{"formula": "AgPS", "sg": "Pnma", "case": "electrons", "xc": "r2SCAN + spin-orbit coupling", "remark": "The undoped crystal's own electrons and holes change the coefficient by 10 μV/K or more up to 10¹⁹ per cm³ at 600 K and up to 10²⁰ at 900 K, and the second set's often at heavier doping and lower temperature too. Those values hang on the gap, and on giving electrons and holes the same relaxation time. r2SCAN usually makes a gap too narrow. HSE06 gives these bands a gap of 0.89 eV", "Seebeck coefficient (1e+18 cm⁻³ doping, 600 K) [μV/K]": -145, "Seebeck coefficient (1e+19 cm⁻³ doping, 600 K) [μV/K]": -389, "Seebeck coefficient (1e+20 cm⁻³ doping, 600 K) [μV/K]": -261, "Seebeck coefficient (1e+21 cm⁻³ doping, 600 K) [μV/K]": -73}